Simulation summary

With r2SCAN, we obtain for interstitial H in amorphous Ga-Zn oxide (Ga:Zn = 2:1) (charge -1, with H bonded to Ga at 1.60 Å, Zn at 1.82 Å, and 2.41 Å from the nearest O) (remark: a learned potential made the glass; this method's wavenumbers just missed their lab check) a highest harmonic wavenumber of H of 1746 cm-1 and a Bader charge of H of -0.43 e.

With r2SCAN+rVV10, we obtain for the ligand transfer F* + Hhfac → hfac* + HF, which hands hfac to a top Al atom (originally bonded to 2 O and 2 F) on fluorinated α-Al2O3(0001), with 10.2 F per nm² (1.37 nm² cell) (remark: this method missed its lab check on barriers; the starting site has a lower form) an activation barrier (from the adsorbed state) of 0.69 eV, a transition-state energy (relative to the separated reactants) of -0.68 eV, a reverse barrier (from the adsorbed products) of 0.30 eV and an overall barrier (largest rise from any state to a later one, desorption included) of 0.69 eV.

Calculations on the reaction Al(CH3)2ClF* → Al(CH3)2Cl* + F* on Al/Rh-terminated RhAl(110) with harmonic transition-state theory on rev-vdW-DF2 (remark: this method missed its lab check on barriers; only an estimate, as no saddle converged) yield a log10 of the forward rate constant in s⁻¹ (200 °C) of 2.2, a log10 of the forward rate constant in s⁻¹ (300 °C) of 3.9, a log10 of the forward rate constant in s⁻¹ (400 °C) of 5.1 and a log10 of the backward rate constant in s⁻¹ (300 °C, per site at unit coverages) of 7.3.

With transition-state theory on HSE06-D3(BJ)//r2SCAN+rVV10, we obtain for the reaction SiH2Cl2(g) → SiHCl2* + H* (dissociative adsorption) at the two atoms of one dimer (bare Si and bare Si) on adsorbate-free Si(001)-(2×1) with one As atom immediately below the reaction site (surface supercell of 2.36 nm²) (remark: r2SCAN+rVV10 missed its lab check on barriers; its electronic state is in doubt) a log10 of the rate constant of crossing the barrier in s⁻¹ (from the adsorbed state, 800 °C) of 10.8 and a log10 of the rate constant of crossing the barrier in s⁻¹ (from the adsorbed state, 1000 °C) of 10.9.

With r2SCAN+rVV10, we obtain for the reaction Mo(cht)(CO)3 → C10H7MoO3* + H* (by C-H scission, with the H going to the surface's N; Mo(cht)(CO)3 = tricarbonyl(cycloheptatriene)molybdenum) on clean (100) surface of TiN (supercell area of 1.16 nm²) (remark: this method missed its lab check on barriers; the adsorbed molecule has a nearly broken bond) an activation barrier (from the adsorbed state) of 1.74 eV.

Calculations on the reaction CHC* → CH* + C* on HfN(100) with non-spin-polarized r2SCAN+rVV10//rev-vdW-DF2 (remark: the same calculation in rev-vdW-DF2 missed its lab check; these minima needn't be the lowest) yield a forward barrier from the local minimum just before the transition state of 2.271 eV and a reverse barrier from the local minimum just after the transition state of 1.242 eV.

Calculations on gaseous InH2(OH) (name: dihydrido(hydroxo)indium) with ωB97M-V//ωB97X-D3(BJ) yield a change in the cation's energy on relaxing from the neutral's geometry of -0.94 eV.

With r2SCAN+rVV10, we obtain for C/W(100) (single adatom) (remark: not checked against measurements; the program warned about an electronic state; the slab's magnetism may be an artefact) an adsorption energy from the free atom (negative if bound) of -9.200 eV.